{"formula": "slab model of the tetragonal HfO₂ (101) surface (P42/nmc, free-standing, 3 cation layers)", "case": "indexed on a 3.6 × 3.6 × 5.2 Å cell, bare", "xc": "LDA on r²SCAN+rVV10 geometries", "remark": "not checked against measurements; it may have no barrier to the lower form; only metastable", "surface energy (mean of both faces) [J/m2]": 1.47, "total energy relative to the bulk m-phase (P21/c) [meV per cation]": 797.5, "absolute vacuum-level difference between the two surfaces [eV]": 0.00}
{"formula": "polar o-phase (Pca21) ZrO₂ (010) film with 6 layers of metal ions and vacuum on both sides", "case": "polar axis c, with 2 HF taken up on each face per 27 Å² cell", "xc": "HSE06 on r²SCAN+rVV10 geometries", "remark": "not checked against measurements", "surface energy (mean of both faces, relative to the crystal and free HF at 0 K) [J/m2]": -0.83, "ΔE vs. bulk m-phase (P21/c) and free HF at 0 K [meV per cation]": -168.7}
{"formula": "6-cation-layer CeO₂(100) slab (fluorite, Fm-3m) in vacuum", "case": "with 1 × (O added as a peroxide) on each face per 29 Å² cell", "xc": "r²SCAN+rVV10", "remark": "not checked against measurements", "surface energy (mean of both faces, relative to the crystal and free O2 at 0 K) [J/m2]": 1.68, "energy relative to bulk fluorite (cubic, Fm-3m) and molecular O₂ at 0 K [meV per cation]": 515.7, "energy of the peroxide-bearing film minus that of the bare film and the O₂ consumed, per added O [eV]": -0.434, "absolute vacuum-level difference between the two surfaces [eV]": 0.00, "IE shift vs. bare film (from bulk E_v, avg. of both faces) [eV]": 0.30}
{"formula": "cobalt", "sg": "P6₃/mmc", "case": "(41̄3̄0) surface plane, unreconstructed, terrace ending in a close pair of planes, vicinal to (10-10), second lowest-energy edge termination in PBEsol, whose least coordinated atom is Co with 5 neighbours", "xc": "r²SCAN+rVV10 on rescaled PBEsol geometries", "remark": "not checked against measurements; a single point with large forces left, so relaxing it would change the energy", "surface energy [J/m2]": 3.06, "measured": "Co (Fm-3m): mean surface energy = 2.282 J/m² (high temperature, near melting point)"}
{"formula": "isolated GaN(100) slab of 8 cation planes built from the B1 (Fm-3m) phase", "case": "2×2 cell, with 2 H2O taken up on each face per 36 Å² cell", "xc": "r²SCAN+rVV10", "remark": "this method missed its lab check; it may have no barrier to the lower form; only metastable", "surface energy (mean of both faces, relative to the crystal and free H2O at 0 K) [J/m2]": -1.18, "total-energy change on adsorption per H₂O added to the pristine slab (negative if stabilizing) [eV]": -2.863}
{"formula": "a free-standing (0001) film of 4 cation layers cut from hexagonal (P-3m1) La2O3", "case": "indexed on a 3.9 × 3.9 × 6.1 Å cell, 2×2 cell, with 1 × (O replaced by 2 F) on each face per 53 Å² cell", "xc": "r²SCAN on r²SCAN+rVV10 geometries", "remark": "not checked against measurements; it may have no barrier to the lower form; only metastable", "surface energy (mean of both faces, relative to the crystal and free HF and H2O at 0 K) [J/m2]": 0.09, "energy relative to the bulk hexagonal (P-3m1) phase and free HF and H2O at 0 K [meV per cation]": 36.4, "oxygen-to-fluorine substitution energy of the bare film per O replaced by 2 F (reactant HF, byproduct H₂O, negative if favorable) [eV]": -2.348, "absolute vacuum-level difference between the two surfaces [eV]": 0.07}
{"formula": "free-standing (001) slab of antipolar orthorhombic (Pbca) Hf₀.₅Zr₀.₅O₂ with 6 cation layers", "case": "indexed on a 10.0 × 5.2 × 5.1 Å cell, Hf and Zr in alternate planes, bare", "xc": "r²SCAN on r²SCAN+rVV10 geometries", "remark": "not checked against measurements; it may have no barrier to the lower form; only metastable", "surface energy (mean of both faces) [J/m2]": 1.88, "total energy relative to the bulk m-phase (P21/c) [meV per cation]": 554.5, "absolute vacuum-level difference between the two surfaces [eV]": 0.00}
{"formula": "NiSi2", "case": "(375) surface, fluorite structure, unreconstructed, terrace ending in a whole Si-Ni-Si layer, vicinal to (111), lowest-energy edge termination in PBEsol at midway chemical potentials, whose least coordinated atom is Si with 5 neighbours, with 1 more Si atom per period than the crystal and its terraces would have", "xc": "PBEsol", "remark": "not checked against measurements", "surface energy (chemical potentials midway between the pure elements' limits) [J/m2]": 1.45}